* O10 Sn3 Sr4 (I4/mmm, no. 139), +0.8% equibiaxial strain in (100): MN15-L calculated band gap 3.0 eV
* Mg5 O6 V1 (C2/m, no. 12): HSE net moment 0.2 μB/atom
* Al5 Ni1 Ru4 (C2/m, no. 12), fixed Ru₄NiSi₅ cell: r²SCAN calculated band gap 0.0 eV
* Ca1 H1 Mg1 P1 (R3̄m, no. 166): HLE17 hole mass (harmonic mean over directions) 0.581 m_e